First-principles data

We ran HSE06 on La3LuO6 (space group Cm) and found that its mean nearest-neighbour (NN) distance of lutetium for a coordination number of 7 is 2.444 Å and its mean nearest-neighbour (NN) distance of lanthanum for a coordination number of 7 is 2.506 Å.
When Lu3ScIn2F14 (space group Imm2) is calculated with r²SCAN, the mean nearest-neighbour (NN) distance of lutetium for a coordination number of 7 is 2.184 Å.